Calculated properties

We ran CCSD(T)//ωB97X-D3(BJ) on dissociative electron attachment to gas-phase Zn(SiCl3)Cl producing ZnCl⁻ and SiCl3 (remark: not checked against measurements) and found that its Eth (thermochemical, 0 K) is 1.02 eV.
When ZnS (P63mc, no. 186) (WZ, [10-10] tension, other σij = 0) is calculated with r²SCAN, the σ_true (tension, ε = 15%) is 12.1 GPa, the σ_true (tension, ε = 15.4%) is 12.2 GPa, the σ_true (tension, ε = 15.8%) is 12.2 GPa, the σ_true (tension, ε = 17.5%) is 11.9 GPa and the σ_true (tension, ε = 20%) is 5.88 GPa.
When CH3CHC* dissociation to CH2CHC* + H* on the (110) face of Al-terminated D0₂₃ (ZrAl3-type) ZrAl3 is calculated with harmonic transition-state theory on RPBE//rev-vdW-DF2, the decadic logarithm of the forward rate coefficient in s⁻¹ at 200 °C is 0.8, the decadic logarithm of the forward rate coefficient in s⁻¹ at 300 °C is 2.9, the decadic logarithm of the forward rate coefficient in s⁻¹ at 400 °C is 4.4 and the log10 of the reverse rate constant in s⁻¹ at 300 °C, per site at unit coverages is 4.1.
We ran r2SCAN+rVV10 on the ligand transfer F* + Sn(CH3)4 → CH3* + SnF(CH3)3, which hands CH3 to a top Si atom (originally bonded to 3 O and 1 F) on crystalline SiO2 in the α-cristobalite form, (101) face, with 4.9 F atoms/nm² (surface area of 1.63 nm² per cell) and found that its zero-point energy contribution to the activation energy from the adsorbed state is -0.03 eV, its difference in zero-point vibrational energy between the transition state and the separated reactants is -0.03 eV, its zero-point energy change upon adsorption prior to reaction is 0.01 eV and its ΔZPE of reaction (separated reactants → separated products) is 0.00 eV.
We ran LAK on r2SCAN geometries on an O atom (bonded to 1 In, 1 Ga and 2 Zn; 2.50 Å from the defect) at an O vacancy holding two H (charge 0; as two H on metals; the missing O was bonded to 1 In, 1 Ga and 2 Zn; nearest metals In at 2.1 Å, Zn at 2.1 Å, Zn at 2.1 Å, Ga at 2.5 Å and Zn at 3.4 Å) in amorphous In-Ga-Zn-O (In:Ga:Zn = 1:1:2) (remark: such values missed their lab check; a learned potential made the glass) and found that its electric quadrupole coupling constant C_Q of the O-17 nucleus is -2.74 MHz.
When Si-O bond breaking by OH⁻ in the water-solvated Si(CH3)(OH)2-OSiH3 cluster model of a low-permittivity organosilicate (with 1 more explicit water and 1 M etchant, adduct-forming associative path) is calculated with LC-ωPBE-D3(BJ)/SMD//B3LYP-D4 (remark: this method missed its lab check; with so few waters the barrier may be far off), the overall free-energy barrier ΔG‡ (25 °C, largest climb from the reactants or any earlier minimum) is 55.7 kJ mol⁻¹ and the log10(k_Eyring/s⁻¹) per bond at 25 °C with 1 mol/L etchant is 3.0.
When an yttrium–boron defect pair (Y_Hf–B_Si) in hafnon (HfSiO4) (charge -1, spin 1/2, about Cs symmetry, nucleus: O with 1 B at 1.48 Å, 1 Hf at 2.20 Å and 1 Y at 2.44 Å, with the most spin) is calculated with PBEsol on HSE06 geometries, the isotropic ¹⁷O hyperfine constant A_iso is -24.7 MHz, the ¹⁷O anisotropic hfi parameter (A∥ − a)/2 is -68.1 MHz and the spin density integrated over the atom's Voronoi cell is 0.433 electrons.
We ran HSE06 on r2SCAN geometries on the Al recoil in AlF3 (α-AlF3, coordination 6 (F), 176-atom cell at 0 K, knock-on direction ≈3° from [10-10] and 40° from the nearest bonded neighbour, miss distance 1.1 Å to the F atom 1.4 Å ahead, single run with 81 eV recoil energy) (remark: not checked against measurements) and found that its E_stored (relaxed defect configuration) is 7.71 eV.
When a single Pd adatom on clean InP(110) is calculated with rev-vdW-DF2 (remark: the same calculation in r2SCAN+rVV10 missed its lab check on metal adatoms; the adatom is metastable, as it's lower once it enters or rearranges the surface; it lies within the top layers, so is no ordinary adatom), the atomic adsorption energy with respect to the isolated atom (negative means binding) is -3.465 eV.
We ran r2SCAN+rVV10//rev-vdW-DF2 on the reaction Ti(N(CH3)2)2Cl2* → Ti(CH3NCH2)(N(CH3)2)Cl2* + H* on Al-terminated Al3Ti(110) precovered with 2.9 N(CH3)2 per nm² (in-plane cell area 1.4 nm²) (remark: the same calculation in rev-vdW-DF2 missed its lab check on clean surfaces' barriers; may include the slab's own magnetism; the program warned about an electronic state; the layer rearranges into a higher form than its reference, and a lower one may exist) and found that its saddle-point energy with respect to the gaseous reactant is 0.60 eV and its transition-state energy relative to that on the clean surface, both referenced to the gas phase is 1.22 eV.
When a free-standing 0.94 nm diameter [001] nanowire of Al3Hf (I4/mmm) (D022 structure, 36 atoms per repeat, as Al27Hf9, 300 K, current along the wire) is calculated with PBEsol on rescaled r2SCAN geometries (remark: not checked against measurements; partly reconstructed from the ideal cut; a lower structure may have been missed), the ballistic electrical conductance for a chemical potential shift of -0.2 eV is 1.84 G₀, the ballistic electrical conductance for a chemical potential shift of -0.1 eV is 2.16 G₀, the ballistic electrical conductance for a chemical potential shift of +0.1 eV is 1.20 G₀ and the ballistic electrical conductance for a chemical potential shift of +0.2 eV is 1.78 G₀.
When a Cl atom (bonded to Al; one of 3 alike) of intact adsorbed AlCl3 on amorphous Si3N4 with surface densities of 4.3 F per nm² and 4.3 NH per nm² (areal coverage of 0.86 per square nanometer) is calculated with PBEsol ΔSCF on r2SCAN+rVV10 geometries (remark: not checked against measurements; one small patch, and a learned potential made the glass; the surface is metastable, as it has a lower form), the Cl 2p3/2 BE shift (reference: Cl attached to Al in AlCl3 vapor) is -2.73 eV.
We ran transition-state theory on HSE06-D3(BJ)//r2SCAN+rVV10 with a ωB97M-V cluster correction on the etch step (*Ge)(*GeH)GeF2 + HF(g) + HF(g) → (*Ge)GeF3 + *GeH2 + HF(g) (HF breaking the Ge-Ge chain bond, with a second HF as the proton's relay; once the site has reacted with 1 HF) on Ge(110) with a monolayer of H (one on each outermost Ge atom) (simulation cell of 1.36 nm²) (remark: r2SCAN+rVV10 missed its lab check on barriers) and found that its log₁₀ of the surface reaction rate constant k (s⁻¹) from the adsorbed state at 25 °C is -24.6, its log₁₀ of the surface reaction rate constant k (s⁻¹) from the adsorbed state at 250 °C is -9.0 and its log₁₀ of the surface reaction rate constant k (s⁻¹) from the adsorbed state at 600 °C is -0.7.
We ran PBEsol on Ca and Nb co-doped wurtzite GaN (33.3% and 16.7% of cation sites, respectively) (σ = 0, Ga24Ca16Nb8N48 SQS (one configuration), lowest path found for P reversal of 48 f.u., no constraint on the path) (remark: not checked against measurements) and found that its ferroelectric switching barrier is 30.9 meV per formula unit.
We ran r²SCAN on Pd impurity at the Sigma 11 (113) symmetric tilt boundary about [1-10] in fcc Ir (solute swapped for an Ir atom 2.3 Å from the plane of the boundary, one per 0.86 nm² of boundary area) (remark: this method missed its lab check) and found that its ΔE_seg (bulk Ir substitutional reference, negative = exothermic segregation) is 0.01 eV.
When F transfer from adsorbed SiFCH3 to the Si/Ti-terminated C54-TiSi2(131) surface (unit cell with a < b < c) to give SiCH3* and F* is calculated with harmonic transition-state theory on RPBE//rev-vdW-DF2 (remark: no saddle, as the path falls straight to the products; a reactant or product has no intact minimum), the log10 of the reverse rate constant in s⁻¹ at 300 °C, per site at unit coverages is 6.9.